Compound	Case	Theory	Remark	Initial-state O 1s binding-energy shift (relative to its element's mean in the defect-free film) [eV]	Initial-state O 1s binding-energy shift (relative to the same atom without the defect) [eV]
amorphous In-Ga-Zn-O (In:Ga:Zn = 2:3:1)	O atom (bonded to 1 In and 2 Ga; 3.89 Å from the defect) at an O vacancy (charge +2; the missing O was bonded to 1 In and 2 Ga; nearest metals Ga at 2.3 Å, Ga at 2.4 Å, In at 2.6 Å, Zn at 2.8 Å and Ga at 3.1 Å)	DFT-r2SCAN	not checked against measurements; a learned potential made the glass; includes a lasting rearrangement of the glass; without the cell's charged background, about 0.2 eV higher per unit of positive charge; with the core hole its sign may differ	0.02	0.30
InGaZnO4 with an amorphous structure	O atom (bonded to 1 In, 2 Ga and 1 Zn; 3.38 Å from the defect) at an O vacancy with one H 4.1 Å away (charge -1; as H on metal; the missing O was bonded to 2 Ga and 1 Zn; the metals nearest to the vacant site are In at 2.0 Å, In at 2.1 Å, In at 2.4 Å, Ga at 2.8 Å and Ga at 3.5 Å)	DFT-r2SCAN	not checked against measurements; a learned potential made the glass; it may ionize in a larger cell; metals trap two of the electrons, and in HSE06 such forms are almost never as stable as charge +1; without the cell's charged background, about 0.2 eV higher per unit of positive charge; with the core hole its sign may differ	0.49	-0.27
amorphous In-Ga-Zn-O (In:Ga:Zn = 3:2:1)	O atom (bonded to 1 In and 2 Ga; 3.91 Å from the defect) at interstitial H (charge -1; as a hydroxyl; nearest metals Ga at 2.4 Å, In at 2.7 Å, Ga at 2.8 Å, Ga at 3.0 Å and Ga at 3.0 Å)	DFT-r2SCAN	not checked against measurements; a learned potential made the glass; metals trap two of the electrons, and in HSE06 such forms are almost never as stable as charge +1; without the cell's charged background, about 0.2 eV higher per unit of positive charge; with the core hole its sign may differ	-0.17	-0.24
amorphous Ga-Zn-O with Ga:Zn = 1:5	O atom (bonded to 4 Zn; 3.16 Å from the defect) at interstitial H (charge -1; as H on metal; nearest metals Zn at 1.6 Å, Zn at 1.7 Å, Zn at 2.4 Å, Zn at 2.4 Å and Zn at 3.0 Å)	DFT-r2SCAN	not checked against measurements; a learned potential made the glass; usually not the lowest form at this charge; without the cell's charged background, about 0.2 eV higher per unit of positive charge; with the core hole its sign may differ	-0.66	0.27
amorphous In-Ga-Zn oxide (In:Ga:Zn = 1:4:1)	O atom (bonded to 1 In and 2 Ga; 2.66 Å from the defect) at an O vacancy (charge +2; the missing O was bonded to 1 In, 1 Ga and 1 Zn; nearest metals Ga at 2.4 Å, Zn at 2.6 Å, In at 2.6 Å, Ga at 2.8 Å and Ga at 2.9 Å)	DFT-r2SCAN	not checked against measurements; a learned potential made the glass; without the cell's charged background, about 0.2 eV higher per unit of positive charge; with the core hole its sign may differ	0.14	0.45
amorphous In-Ga-Zn-O (In:Ga:Zn = 4:1:1)	O atom (bonded to 1 In, 2 Ga and 1 Zn; 3.39 Å from the defect) at an O vacancy with one H 2.6 Å away (charge -1; as H on metal; the missing O was bonded to 3 In and 1 Zn; the metals nearest to the vacant site are Ga at 1.7 Å, In at 1.7 Å, In at 2.5 Å, In at 2.9 Å and Zn at 3.2 Å)	DFT-r2SCAN	not checked against measurements; a learned potential made the glass; metals trap two of the electrons, and in HSE06 such forms are almost never as stable as charge +1; without the cell's charged background, about 0.2 eV higher per unit of positive charge; with the core hole its sign may differ	0.09	-0.15
amorphous In-Ga-O with In:Ga = 1:2	O atom (bonded to 2 In and 2 Ga; 3.08 Å from the defect) at interstitial H (charge +1; as a hydroxyl; nearest metals Ga at 2.4 Å, In at 2.6 Å, In at 2.7 Å, In at 2.9 Å and Ga at 3.1 Å)	DFT-r2SCAN	not checked against measurements; a learned potential made the glass; without the cell's charged background, about 0.2 eV higher per unit of positive charge; with the core hole its sign may differ	0.55	0.08
amorphous In-Zn-O with In:Zn = 2:1	O atom (bonded to 4 In; 3.95 Å from the defect) at interstitial H (charge +1; as a hydroxyl; nearest metals In at 2.6 Å, Zn at 2.6 Å, In at 2.7 Å, In at 2.7 Å and In at 3.0 Å)	DFT-r2SCAN	not checked against measurements; a learned potential made the glass; includes a lasting rearrangement of the glass; without the cell's charged background, about 0.2 eV higher per unit of positive charge; with the core hole its sign may differ	-0.08	-0.61